Simulation summary

* α-cristobalite SiO2(101) surface with a single-silanol density of 4.9 nm⁻², reaction O-H* + GaMe3 → O-GaMe2* + CH4 (first ligand exchange), 1.63 nm² simulation cell: transition-state theory on RPBE//r2SCAN+rVV10 (remark: r2SCAN+rVV10 missed its lab check on barriers) log10 of the rate of crossing the barrier in s⁻¹ (from the gas at 1 Torr, per free site, 100 °C) -10.0, log10 of the rate of crossing the barrier in s⁻¹ (from the gas at 1 Torr, per free site, 200 °C) -7.8, log10 of the rate of crossing the barrier in s⁻¹ (from the gas at 1 Torr, per free site, 300 °C) -6.3, log10 of the rate of crossing the barrier in s⁻¹ (from the gas at 1 Torr, per free site, 400 °C) -5.3
* otherwise H-covered Si(001)-2×1 with rebonded SB steps, reaction SiHCl3(g) → SiHCl2* + Cl* (dissociative adsorption) at two neighbouring rebonded atoms at a step's foot (bare Si and bare Si), 4.73 nm² cell: transition-state theory on rev-vdW-DF2//r2SCAN+rVV10 (remark: r2SCAN+rVV10 missed its lab check on barriers; a barrierless path may exist; a lower path may exist) log10 of the rate of crossing the barrier in s⁻¹ (from the gas at 1 Torr, per free site, 400 °C) 3.3, log10 of the rate of crossing the barrier in s⁻¹ (from the gas at 1 Torr, per free site, 600 °C) 3.1, log10 of the rate of crossing the barrier in s⁻¹ (from the gas at 1 Torr, per free site, 800 °C) 3.0, log10 of the rate of crossing the barrier in s⁻¹ (from the gas at 1 Torr, per free site, 1000 °C) 2.9, log10 of the rate constant of crossing the barrier in s⁻¹ (from the adsorbed state, 400 °C) 11.5, log10 of the rate constant of crossing the barrier in s⁻¹ (from the adsorbed state, 600 °C) 11.8
* otherwise H-covered Ge(001)-2×1, reaction SiHCl3(g) → SiHCl2* + Cl* (dissociative adsorption; SiHCl2 goes to the Ge atom and Cl to the Si atom) at the two atoms of one dimer (bare Ge and bare Si), 2.56 nm² cell: transition-state theory on RPBE//r2SCAN+rVV10 (remark: r2SCAN+rVV10 missed its lab check on barriers) log10 of the rate of crossing the barrier in s⁻¹ (from the gas at 1 Torr, per free site, 300 °C) -4.6, log10 of the rate of crossing the barrier in s⁻¹ (from the gas at 1 Torr, per free site, 400 °C) -3.7, log10 of the rate of crossing the barrier in s⁻¹ (from the gas at 1 Torr, per free site, 500 °C) -3.1
* Ge(111)-Cl surface, reaction AsH3(g) + Cl* → AsH2* + HCl(g) (exchange with a surface group; the two bonds swap partners) at a surface Ge atom, 1.25 nm² simulation cell: transition-state theory on HSE06-D3(BJ)//r2SCAN+rVV10 (remark: not checked against measurements) log10 of the rate of crossing the barrier in s⁻¹ (from the gas at 1 Torr, per free site, 300 °C) -9.6, log10 of the rate of crossing the barrier in s⁻¹ (from the gas at 1 Torr, per free site, 400 °C) -7.9, log10 of the rate of crossing the barrier in s⁻¹ (from the gas at 1 Torr, per free site, 500 °C) -6.6, log10 of the rate constant of crossing the barrier in s⁻¹ (from the adsorbed state, 300 °C) -2.6